{"formula": "Mg2Co3O8", "sg": "P63mc", "xc": "r²SCAN+U", "average phonon frequency of the Mg atoms [cm^-1]": 342, "average phonon frequency of the Co atoms [cm^-1]": 358, "average phonon frequency of the O atoms [cm^-1]": 506}
{"formula": "monoclinic AgAuTe", "sg": "C2/m, monoclinic", "xc": "r²SCAN with spin–orbit coupling", "remark": "The undoped crystal's own electrons and holes change the coefficient by 10 μV/K or more up to 10²¹ per cm³ at 300 K, up to 10²¹ at 600 K and up to 10²¹ at 900 K, and the second set's often at heavier doping and lower temperature too. Those values hang on the overlap, and on giving electrons and holes the same relaxation time. r2SCAN can close a real gap. HSE06 gives these bands no gap", "thermopower S (undoped, best-conducting direction, 300 K) [μV/K]": 9, "thermopower S (undoped, best-conducting direction, 600 K) [μV/K]": 17, "thermopower S (undoped, best-conducting direction, 900 K) [μV/K]": 19, "Seebeck coefficient α without doping (second most conductive axis, T = 300 K) [μV/K]": 8, "Seebeck coefficient α without doping (second most conductive axis, T = 600 K) [μV/K]": 18, "Seebeck coefficient α without doping (second most conductive axis, T = 900 K) [μV/K]": 30}
{"formula": "orthorhombic Nb5Ga13", "sg": "Cmmm, orthorhombic", "case": "electrons in the conduction band", "xc": "r²SCAN with spin–orbit coupling", "remark": "The undoped crystal's own electrons and holes change the coefficient by 10 μV/K or more up to 10²¹ per cm³ at 300 K, up to 10²¹ at 600 K and up to 10²¹ at 900 K, and the second set's often at heavier doping and lower temperature too. Those values, of which some even have their sign reversed, hang on the overlap, and on giving electrons and holes the same relaxation time. HSE06 gives these bands no gap", "Seebeck coefficient at 600 K and a carrier concentration of 1e+18 cm⁻³ [μV/K]": 22, "Seebeck coefficient at 600 K and a carrier concentration of 1e+19 cm⁻³ [μV/K]": 22, "Seebeck coefficient at 600 K and a carrier concentration of 1e+20 cm⁻³ [μV/K]": 22, "Seebeck coefficient at 600 K and a carrier concentration of 1e+21 cm⁻³ [μV/K]": 22}
{"formula": "rhombohedral MgPtO3", "sg": "R3c, rhombohedral", "case": "electrons in the conduction band", "xc": "HSE06 with spin–orbit coupling", "Seebeck coefficient at 900 K and a carrier concentration of 1e+18 cm⁻³ [μV/K]": -817, "Seebeck coefficient at 900 K and a carrier concentration of 1e+19 cm⁻³ [μV/K]": -618, "Seebeck coefficient at 900 K and a carrier concentration of 1e+20 cm⁻³ [μV/K]": -420, "Seebeck coefficient at 900 K and a carrier concentration of 1e+21 cm⁻³ [μV/K]": -225}
{"formula": "tetragonal gold(I) iodide", "sg": "P42/ncm, tetragonal", "xc": "r²SCAN with spin–orbit coupling", "ni(900 K) [cm^-3]": 1.9e+16}
{"formula": "tetragonal Cu4ZrTe4", "sg": "I-42m, tetragonal", "case": "at a temperature of 300 K", "xc": "r²SCAN+rVV10", "frequency at 50% cumulative lattice thermal conductivity [cm^-1]": 33, "frequency at 90% cumulative lattice thermal conductivity [cm^-1]": 67}
{"formula": "orthorhombic AgPd2(PO4)2", "sg": "Fddd, orthorhombic", "xc": "r²SCAN", "⟨ωph⟩ [cm^-1]": 443, "Debye temperature θD from the average phonon frequency [K]": 850, "width of the largest phonon bandgap [cm^-1]": 265, "ZPVE [meV atom⁻¹]": 82.4, "cV(298 K) [J g⁻¹ K⁻¹]": 0.436}
{"formula": "tetragonal K5La4Si4O16F", "sg": "I-4, tetragonal", "case": "at a temperature of 600 K", "xc": "r²SCAN", "lattice thermal conductivity κL in the a direction [W m-1 K-1]": 1.1, "lattice contribution to the b-axis thermal conductivity [W m-1 K-1]": 1.1, "lattice thermal conductivity along [001] [W m-1 K-1]": 1.4}
{"formula": "orthorhombic Na2AuAs", "sg": "Cmcm, orthorhombic", "xc": "r²SCAN", "band center of the strongest IR absorption [cm^-1]": 168, "intensity of the strongest infrared line [km/mol]": 190, "sum of infrared (IR) band intensities [km/mol]": 720, "ωLO,max [cm^-1]": 247}
{"formula": "orthorhombic Bi4Se3S3", "sg": "Pmc21, orthorhombic", "case": "at a temperature of 300 K", "xc": "r²SCAN+rVV10", "median heat-carrier MFP [nm]": 16, "median vg (heat carriers) [km s⁻¹]": 1.3, "median lifetime of heat-carrying phonons [ps]": 11}
{"formula": "KNaSe", "sg": "Pnma", "case": "electrons", "xc": "r²SCAN with spin–orbit coupling", "maximum PF/τ at 300 K [×10¹⁰ W/(m K² s)]": 2.1, "maximum PF/τ at 600 K [×10¹⁰ W/(m K² s)]": 5.8, "maximum PF/τ at 900 K [×10¹⁰ W/(m K² s)]": 10}
{"formula": "hexagonal AuVS2", "sg": "P63/mmc, hexagonal", "xc": "r²SCAN", "avg. on-site spring constant k of Au [N/m]": 107, "avg. on-site spring constant k of V [N/m]": 278, "avg. on-site spring constant k of S [N/m]": 223}
{"formula": "rhombohedral Mg3Al2Se6", "sg": "R3, rhombohedral", "xc": "r²SCAN+rVV10 and r²SCAN", "C11 [GPa]": 56.5, "C12 [GPa]": 24.7, "C13 [GPa]": 25.1, "C33 [GPa]": 78.6, "C44 [GPa]": 15.9, "C14 [GPa]": -0.2}
{"formula": "2H-copper gallium oxide", "case": "at a temperature of 600 K", "xc": "r²SCAN", "upper cut-off frequency enclosing 50% of the integrated spectral thermal conductivity κ(ω) for 100 nm grains [cm^-1]": 122, "upper cut-off frequency enclosing 90% of the integrated spectral thermal conductivity κ(ω) for 100 nm grains [cm^-1]": 315}
{"formula": "rhombohedral Au4SnP10", "sg": "R3m, rhombohedral", "case": "valence-band holes", "xc": "HSE06 with spin–orbit coupling", "maximum PF/τ at 300 K [×10¹⁰ W/(m K² s)]": 2.5, "maximum PF/τ at 600 K [×10¹⁰ W/(m K² s)]": 6.9, "maximum PF/τ at 900 K [×10¹⁰ W/(m K² s)]": 13}
{"formula": "tetragonal Ni3Pt", "sg": "I4/mmm, tetragonal", "xc": "r²SCAN", "a-axis CTE at 300 K [×10⁻⁶ K⁻¹]": 10.8, "αb (300 K) [×10⁻⁶ K⁻¹]": 10.8, "c-axis CTE at 300 K [×10⁻⁶ K⁻¹]": 11.9}